Computed values

Compound  Theory  Remark  Change in work function at 1/4 ML [eV]
O-covered Ir(111)  HSE06 (free layers: 2, k points: 12, layers: 7, spin orbit: False)  may be unconverged  0.40
O-covered Y(0001)  the mean of r2SCAN and BEEF-vdW  may be unconverged  0.17
-4%-strained Co(1 ML)/Rh(111) surface with adsorbed oxygen  r2SCAN (free layers: 2, k points: 12, layers: 4)  may be unconverged  0.40
chemisorbed O on 1 ML Sc/Zr(0001)  the mean of r2SCAN and BEEF-vdW  may be unconverged  -0.18
O/Zr(1 ML)/Nb/Zr(0001) system  the mean of r2SCAN and BEEF-vdW  may be unconverged  -0.04